Computed values

## beta-silicon nitride, N-site Se (site 2 of 2), 1 out of 16
SevenNet-l3i5 (machine-learned potential) results
ΔE_sub: 5.18 eV

## Al1 In3 O6 (space group #146), Al-site Si, 1 out of 4
PBE results
ΔE_sub: 1.73 eV

## Mo1 S2 Te2 Ti1 (space group #156), Ti-site Sn, 1 out of 4
PBE+D3(BJ) results
ΔE_sub: 3.21 eV

## GeSi3C3Sn (space group P3m1), B substituting for C (next to 3 Si and 1 Sn), 1 in 12
PBE results
ΔE_sub: -1.44 eV

## wurtzite magnesium oxide, Mg-site In, 1 out of 18
MACE-MPA-0+D3(BJ) (machine-learned potential) results
ΔE_sub: 3.38 eV

## C2 Ge2 Si3 Sn1 (space group #25), Ge-site P (2-fold site), biaxially strained by +3% in the ordered crystal's own (001) plane, 1 out of 8
PET-MAD-S 1.6 (machine-learned potential) results
ΔE_sub: -0.26 eV

## As4 B1 Ga2 In1 (space group #6), Ga-site Sn (site 1 of 2), 1 out of 8
LDA results
remark: doubtful: it includes the strain energy of another functional's geometry
ΔE_sub: 0.94 eV

## Ag1 Al3 (space group #12), Ag-site In, 1 out of 9
PBEsol results
ΔE_sub: 0.73 eV